Calculations on Ga2SiSe in I-42d, tetragonal (strained +4.5% in shear between [100] and [001]) with DFT-PBEsol yield an onset energy of strong light absorption (abs. coeff. 10/μm) of 1.651 eV, a reflectivity R(λ = 589 nm) of 43.93 %, a n(589 nm) of 4.255, an imaginary part of the refractive index at 589 nm of 1.655, a n(193 nm) of 1.016 and an imaginary part of the refractive index at 193 nm of 2.466.
With optB88-vdW, we obtain for AuGe4BiSb4 in P2, monoclinic (P = 3 GPa) a density of states within about 0.2 eV of the Fermi energy of 0.453 states/eV per atom.
Calculations on SnMnCd in P4/nmm, tetragonal with hybrid DFT (HSE06) (remark: not the ground state) yield a net magnetization of 0.0 μ_B/atom.
With MACE-MPA-0 (machine-learned potential), we obtain for WTiRb2N4 in I-4, tetragonal an atomic volume of 19 Å³/atom.
With OFR2, we obtain for BiRu2O6 in P-31m, trigonal (+3% biaxial strain parallel to (0001)) an energy relative to the unstrained structure of 15.43 meV atom⁻¹ and an average in-plane normal stress (+ tensile, − compressive) of 6.887 GPa.
With MS2, we obtain for CrSc3N in Pm-3m, cubic (remark: not the ground state) an atomic volume of 18 Å³/atom.
Calculations on TiIr2 in Cmmm with PET-MAD-S 1.6 (machine-learned potential) yield a Voigt–Reuss–Hill shear modulus of 147.0 GPa, a Hill Young's modulus E_H of 368.3 GPa, an isotropic Poisson ratio (VRH) of 0.253, a longitudinal wave speed c_L in a polycrystal of 5.197 km s⁻¹, a polycrystalline transverse sound velocity of 2.989 km s⁻¹ and a Debye temperature from elastic wave velocities of 404.9 K.
Calculations on Pd3V2S8 in P-3m1 with r²SCAN+SOC yield an electron effective mass of 0.88 m0.
Calculations on Sn2WO6 in P42/mnm, tetragonal with PET-OMat-S (machine-learned potential) yield an atomic volume of 13 Å³/atom.
Calculations on FePSe in P21/c, monoclinic (uniaxial strain ε = -1.5% along [001]) with hybrid DFT (HSE06) yield an atomic volume of 14 Å³/atom.
Calculations on FePtF6 in P-31c (spins alternating (0001) planes) with mBEEF yield a net magnetization of 0.0 μ_B/atom.
With r²SCAN+D3(BJ), we obtain for AlGa5P4Sb2 in Pmm2, orthorhombic a computed bandgap of 0.7 eV.